Calculated properties

Formula; Space group; Case; Functional; Remark; Result; experiment
chalcopyrite silver aluminium selenide; I-42d; -; DFT-PBEsol; -; "lattice parameter a 5.909 angstrom; unit-cell edge length c 11.04 angstrom; crystallographic density Dx 5.044 g cm⁻³; ⟨dNN⟩ 2.456 angstrom; average bond length from Se to its 4 closest atoms 2.508 angstrom"; a = 5.968, c = 10.77 Å (chalcopyrite, 298 K), density = 5.07 g/cm³ (chalcopyrite, X-ray)
trigonal In2PSb; P3m1; -; PET-OMAD-S (machine-learned potential); -; "Hill-averaged shear modulus GH 21.21 GPa; E_Hill 55.74 GPa; elastic stiffness constant C11 77.90 GPa; elastic stiffness constant C12 39.03 GPa; elastic stiffness constant C13 28.41 GPa; elastic stiffness constant C33 103.1 GPa"; -
hcp elemental silver(0001) slab; P63/mmc; film 9.4 angstroms in thickness; DFT (LDA); doubtful: it includes the strain energy of another functional's geometry; surface energy γ 1.2 J/m²; Ag (Fm-3m): mean surface energy = 1.086 J/m²
Ba3N; P-31m; -; DFT-r2SCAN; -; "lattice parameter a 7.760 angstrom; unit-cell edge length c 7.029 angstrom"; -
trigonal GeSi5Sn2; P3m1; -; DFT-PBE; -; computed Eg 0.0 eV; -
trigonal lithium aluminum disulfide(11-20) slab; P3m1; film 9.4 angstroms in thickness; PBEsol+D3; -; VBM depth below vacuum 5.8 eV; -
tetragonal digallium pentatelluride; I4/m; neutral interstitial H (H_i), 28-atom host supercell; DFT-r2SCAN; -; displacement d_max of the most displaced host atom 0.347 angstrom; -
w-indium(III) nitride(10-10) slab; -; film 9.2 angstroms in thickness; DFT-PBEsol; -; CBM depth below vacuum 4.8 eV; InN (P63mc): electron affinity = 5.8 eV (approximate)
trigonal AlIn2P3(11-20) slab; P3m1; film 8.2 angstroms in thickness; DFT-PBE; -; "⟨dNN⟩ 2.451 angstrom; distance between the top and bottom atomic planes of the slab 6.861 angstrom; smallest interatomic separation 2.342 angstrom"; -
trigonal HfSSe; P3m1; two-dimensional structure, 3L; HSE06@PBE; doubtful; VBM depth below vacuum 6.2 eV; -
SnGeS2; Pmc21; sheet, 4 layers; rev-vdW-DF2; -; CBM effective mass 0.64 m_e; -
orthorhombic AsNb2P(100) slab; Imm2; film 10.1 angstroms in thickness; PW91; -; electronic DOS in a window of about ±0.2 eV centered on the Fermi energy 0.605 states/eV per atom; -